CoNiAl2 (P4/mmm, tetragonal), (110) surface plane, 4.1-Å-thick slab / PBE / magnetization M 0.00 μB/atom
RuNiGe4 (R-3m, rhombohedral), neutral Ni vacancy, simulation box of 24 atoms / r²SCAN / D(E) averaged from about 0.4 eV below to about 0.4 eV above EF 0.494 states/eV per atom